{"formula": "amorphous In-Ga-Zn oxide (In:Ga:Zn = 2:3:1)", "case": "O atom (bonded to 1 In and 2 Ga; 3.60 Å from the defect) at an O vacancy (charge 0; the missing O was bonded to 1 In and 2 Ga; nearest metals Ga at 1.6 Å, Ga at 1.6 Å, In at 2.3 Å, Ga at 3.5 Å and Ga at 3.8 Å)", "xc": "r2SCAN", "remark": "such values missed their lab check; a learned potential made the glass", "¹⁷O NMR quadrupolar coupling parameter C_Q [MHz]": 4.29, "quadrupolar asymmetry parameter ηQ": 0.68}
{"formula": "In-Zn-O in the amorphous phase (In:Zn at. ratio 1:1)", "case": "O atom (bonded to 3 In and 1 Zn; 2.92 Å from the defect) at an O vacancy holding two H (charge 0; as two H on metals; the missing O was bonded to 2 In and 2 Zn; nearest metals Zn at 2.0 Å, In at 2.1 Å, Zn at 2.5 Å, In at 2.7 Å and In at 3.4 Å)", "xc": "HSE06 on r2SCAN geometries", "remark": "such values missed their lab check; a learned potential made the glass; the structure isn't a minimum in HSE06", "¹⁷O NMR quadrupolar coupling parameter C_Q [MHz]": -2.67}
{"formula": "Ga-Zn-O in the amorphous phase (Ga:Zn at. ratio 1:5)", "case": "O atom (bonded to 2 Ga and 2 Zn; 2.86 Å from the defect) at an O vacancy holding one H (charge -1; as H on metal; the missing O was bonded to 2 Ga and 1 Zn; nearest metals Ga at 1.6 Å, Zn at 2.0 Å, Ga at 2.9 Å, Zn at 3.0 Å and Zn at 3.3 Å)", "xc": "HSE06 on r2SCAN geometries", "remark": "such values missed their lab check; a learned potential made the glass; metals trap two of the electrons, and in HSE06 such forms are almost never as stable as charge +1", "¹⁷O NMR quadrupolar coupling parameter C_Q [MHz]": 4.38}
{"formula": "Ga-Zn-O in the amorphous phase (Ga:Zn at. ratio 1:2)", "case": "O atom (bonded to 1 Ga and 2 Zn; 3.90 Å from the defect) at an O vacancy (charge +2; the missing O was bonded to 2 Ga and 1 Zn; nearest metals Zn at 2.8 Å, Ga at 2.9 Å, Ga at 3.0 Å, Zn at 3.0 Å and Ga at 3.3 Å)", "xc": "LAK on r2SCAN geometries", "remark": "such values missed their lab check; a learned potential made the glass; includes a lasting rearrangement of the glass; the sign means little, as η is near 1", "¹⁷O NMR quadrupolar coupling parameter C_Q [MHz]": 4.53}
{"formula": "amorphous Ga-Zn oxide (Ga:Zn = 1:1)", "case": "O atom (bonded to 1 Ga and 3 Zn; to 1 Ga and 2 Zn without the defect; 3.88 Å from the defect) at an O vacancy holding one H (charge -1; as H on metal; the missing O was bonded to 2 Ga and 1 Zn; nearest metals Ga at 1.7 Å, Ga at 2.0 Å, Zn at 2.2 Å, Ga at 3.6 Å and Ga at 3.6 Å)", "xc": "HSE06 on r2SCAN geometries", "remark": "such values missed their lab check; a learned potential made the glass; metals trap two of the electrons", "¹⁷O NMR quadrupolar coupling parameter C_Q [MHz]": 2.80}
{"formula": "amorphous oxide with a metal composition of In:Ga:Zn = 1:3:6", "case": "O atom (bonded to 1 Ga and 3 Zn; 3.00 Å from the defect) at an O vacancy holding one H (charge +1; as H on metal; the missing O was bonded to 1 Ga and 2 Zn; nearest metals Zn at 1.8 Å, Ga at 1.8 Å, Ga at 2.8 Å, Zn at 2.9 Å and Zn at 3.4 Å)", "xc": "r2SCAN", "remark": "such values missed their lab check; a learned potential made the glass; the sign means little, as η is near 1", "¹⁷O NMR quadrupolar coupling parameter C_Q [MHz]": -3.15, "quadrupolar asymmetry parameter ηQ": 0.94}
{"formula": "In-Zn-O in the amorphous phase (In:Zn at. ratio 1:3)", "case": "O atom (bonded to 2 In and 2 Zn; 2.79 Å from the defect) at interstitial H (charge -1; as a hydroxyl; nearest metals Zn at 2.4 Å, Zn at 2.7 Å, Zn at 2.7 Å, In at 2.8 Å and In at 2.9 Å)", "xc": "HSE06 on r2SCAN geometries", "remark": "such values missed their lab check; a learned potential made the glass; it may ionize in a larger cell; metals trap two of the electrons, and in HSE06 such forms are almost never as stable as charge +1; includes a lasting rearrangement of the glass; the sign means little, as η is near 1", "¹⁷O NMR quadrupolar coupling parameter C_Q [MHz]": 2.21}
{"formula": "a-InGaZnO4 cooled at a rate of 3 × 10¹² K/s", "case": "O atom (bonded to 2 Ga and 1 Zn at 1.81 to 2.01 Å), undefected host, quenched structure no. 6", "xc": "LAK on r2SCAN geometries", "remark": "such values missed their lab check; a learned potential made the glass", "¹⁷O NMR quadrupolar coupling parameter C_Q [MHz]": 4.86}
{"formula": "In-Zn-O in the amorphous phase (In:Zn at. ratio 5:1)", "case": "O atom (bonded to 3 In and 1 Zn; 3.47 Å from the defect) at two interstitial H from a split H2 (charge 0; as one H on metal and a hydroxyl; the metals nearest to either H are In at 1.8 Å, Zn at 2.3 Å, Zn at 2.4 Å, In at 2.8 Å and In at 2.8 Å)", "xc": "HSE06 on r2SCAN geometries", "remark": "such values missed their lab check; a learned potential made the glass; the sign means little, as η is near 1", "¹⁷O NMR quadrupolar coupling parameter C_Q [MHz]": 1.48}
{"formula": "amorphous In-Ga oxide (In:Ga = 1:1)", "case": "O atom (bonded to 3 In at 2.09 to 2.16 Å), defect-free, quenched sample 5", "xc": "r2SCAN with semicore states", "remark": "such values missed their lab check; a learned potential made the glass", "¹⁷O NMR quadrupolar coupling parameter C_Q [MHz]": 4.67}
{"formula": "In-Zn-O in the amorphous phase (In:Zn at. ratio 2:1)", "case": "O atom (bonded to 2 In and 2 Zn at 1.99 to 2.20 Å), undefected host, quenched structure no. 5", "xc": "r2SCAN with semicore states", "remark": "such values missed their lab check; a learned potential made the glass", "¹⁷O NMR quadrupolar coupling parameter C_Q [MHz]": 3.89}
{"formula": "amorphous oxide with a metal composition of In:Ga:Zn = 5:1:6", "case": "O atom (bonded to 1 In and 3 Zn; 2.73 Å from the defect) at interstitial H (charge -1; as H on metal; nearest metals Zn at 1.7 Å, In at 1.9 Å, Zn at 2.2 Å, Zn at 3.3 Å and Zn at 3.3 Å)", "xc": "LAK on r2SCAN geometries", "remark": "such values missed their lab check; a learned potential made the glass; usually not the lowest form at this charge", "¹⁷O NMR quadrupolar coupling parameter C_Q [MHz]": -2.05}
{"formula": "amorphous In-Ga oxide (In:Ga = 1:2)", "case": "O atom (neighbours Ga at 1.88 Å (which has 3 O), Ga at 1.88 Å (4 O), Ga at 1.92 Å (4 O); 2.52 Å from the defect) at an O vacancy holding one H (charge -1; as H on metal; the missing O was bonded to 3 Ga; nearest metals Ga at 1.6 Å, Ga at 2.1 Å, Ga at 2.9 Å, In at 3.1 Å and In at 3.4 Å)", "xc": "HSE06 on r2SCAN geometries", "remark": "such values missed their lab check; a learned potential made the glass; metals trap two of the electrons, and in HSE06 such forms are almost never as stable as charge +1; includes a lasting rearrangement of the glass", "¹⁷O NMR quadrupolar coupling parameter C_Q [MHz]": 6.01, "quadrupolar asymmetry parameter ηQ": 0.11}
{"formula": "amorphous oxide with a metal composition of In:Ga:Zn = 1:4:1", "case": "O atom (bonded to 1 In and 3 Ga; 3.19 Å from the defect) at interstitial H (charge +1; as a hydroxyl; nearest metals Ga at 2.4 Å, In at 2.8 Å, Ga at 2.8 Å, Ga at 3.0 Å and In at 3.1 Å)", "xc": "r2SCAN", "remark": "such values missed their lab check; a learned potential made the glass", "¹⁷O NMR quadrupolar coupling parameter C_Q [MHz]": 2.55, "quadrupolar asymmetry parameter ηQ": 0.47}
{"formula": "amorphous In-Ga-Zn oxide (In:Ga:Zn = 3:2:1)", "case": "O atom (bonded to 2 Ga and 1 Zn; 3.01 Å from the defect) at an O vacancy holding one H (charge +1; as H on metal; the missing O was bonded to 1 In, 1 Ga and 2 Zn; nearest metals In at 2.0 Å, Zn at 2.1 Å, Zn at 2.3 Å, Ga at 2.5 Å and In at 3.6 Å)", "xc": "HSE06 on r2SCAN geometries", "remark": "such values missed their lab check; a learned potential made the glass; includes a lasting rearrangement of the glass", "¹⁷O NMR quadrupolar coupling parameter C_Q [MHz]": 6.21}
{"formula": "amorphous oxide with a metal composition of In:Ga:Zn = 4:1:1", "case": "O atom (bonded to 4 In; 2.75 Å from the defect) at an O vacancy holding two H (charge 0; as two H on metals; the missing O was bonded to 3 In and 1 Zn; nearest metals In at 2.2 Å, Zn at 2.2 Å, In at 2.3 Å, In at 2.5 Å and Ga at 3.2 Å)", "xc": "HSE06 on r2SCAN geometries", "remark": "such values missed their lab check; a learned potential made the glass", "¹⁷O NMR quadrupolar coupling parameter C_Q [MHz]": 3.08}
{"formula": "In-Zn-O in the amorphous phase (In:Zn at. ratio 1:2)", "case": "O atom (bonded to 3 In and 2 Zn at 2.02 to 2.42 Å), undefected host, quenched structure no. 4", "xc": "r2SCAN with semicore states", "remark": "such values missed their lab check; a learned potential made the glass", "¹⁷O NMR quadrupolar coupling parameter C_Q [MHz]": -2.44}
{"formula": "amorphous oxide with a metal composition of In:Ga:Zn = 2:1:2", "case": "O atom (bonded to 1 In, 1 Ga and 2 Zn; 2.15 Å from the defect) at an O vacancy (charge +2; the missing O was bonded to 1 In, 1 Ga and 1 Zn; nearest metals Ga at 1.9 Å, Zn at 2.0 Å, In at 2.6 Å, Ga at 3.3 Å and Ga at 3.3 Å)", "xc": "HSE06 on r2SCAN geometries", "remark": "such values missed their lab check; a learned potential made the glass; includes a lasting rearrangement of the glass", "¹⁷O NMR quadrupolar coupling parameter C_Q [MHz]": 3.18}
{"formula": "amorphous oxide with a metal composition of In:Ga:Zn = 5:1:3", "case": "O atom (bonded to 2 In and 2 Zn; 2.98 Å from the defect) at an O vacancy (charge 0; the missing O was bonded to 3 In and 1 Zn; nearest metals Zn at 1.7 Å, In at 2.0 Å, In at 2.2 Å, In at 2.8 Å and Zn at 3.0 Å)", "xc": "HSE06 on r2SCAN geometries", "remark": "such values missed their lab check; a learned potential made the glass; it may ionize in a larger cell", "¹⁷O NMR quadrupolar coupling parameter C_Q [MHz]": 4.60}
{"formula": "Ga-Zn-O in the amorphous phase (Ga:Zn at. ratio 5:1)", "case": "O atom (bonded to 3 Ga and 1 Zn; 2.83 Å from the defect) at an O vacancy with one H 2.1 Å away (charge -1; as H on metal; the missing O was bonded to 3 Ga; the metals nearest to the vacant site are Ga at 1.5 Å, Ga at 1.7 Å, Ga at 2.5 Å, Ga at 3.5 Å and Zn at 3.5 Å)", "xc": "r2SCAN", "remark": "such values missed their lab check; a learned potential made the glass; metals trap two of the electrons", "¹⁷O NMR quadrupolar coupling parameter C_Q [MHz]": 3.40, "quadrupolar asymmetry parameter ηQ": 0.89}
{"formula": "amorphous In-Ga oxide (In:Ga = 2:1)", "case": "O atom (bonded to 3 In and 1 Ga; 3.38 Å from the defect) at an O vacancy holding one H (charge +1; as H on metal; the missing O was bonded to 4 In; nearest metals In at 2.2 Å, In at 2.2 Å, In at 2.4 Å, In at 2.6 Å and In at 3.6 Å)", "xc": "HSE06 on r2SCAN geometries", "remark": "such values missed their lab check; a learned potential made the glass", "¹⁷O NMR quadrupolar coupling parameter C_Q [MHz]": -1.68}
{"formula": "Ga-Zn-O in the amorphous phase (Ga:Zn at. ratio 2:1)", "case": "O atom (bonded to 3 Ga; 2.75 Å from the defect) at an O vacancy holding one H (charge -1; as H on metal; the missing O was bonded to 3 Ga; nearest metals Ga at 1.7 Å, Ga at 1.8 Å, Ga at 2.2 Å, Zn at 2.9 Å and Ga at 3.1 Å)", "xc": "r2SCAN", "remark": "such values missed their lab check; a learned potential made the glass; metals trap two of the electrons", "¹⁷O NMR quadrupolar coupling parameter C_Q [MHz]": 5.86, "quadrupolar asymmetry parameter ηQ": 0.26}
{"formula": "In2O3 (amorphous)", "case": "O atom (bonded to 3 In at 2.07 to 2.23 Å) (the lower in coupling of 2 such), undefected host, quenched structure no. 6", "xc": "r2SCAN with semicore states", "remark": "such values missed their lab check; a learned potential made the glass", "¹⁷O NMR quadrupolar coupling parameter C_Q [MHz]": 4.41}
{"formula": "In-Ga-O in the amorphous phase (In:Ga at. ratio 1:5)", "case": "O atom (bonded to 3 Ga; 3.64 Å from the defect) at an O vacancy (charge 0; the missing O was bonded to 3 Ga; nearest metals Ga at 1.9 Å, Ga at 2.2 Å, Ga at 2.4 Å, Ga at 2.6 Å and Ga at 3.9 Å)", "xc": "LAK on r2SCAN geometries", "remark": "such values missed their lab check; a learned potential made the glass; the sign means little, as η is near 1", "¹⁷O NMR quadrupolar coupling parameter C_Q [MHz]": 3.84}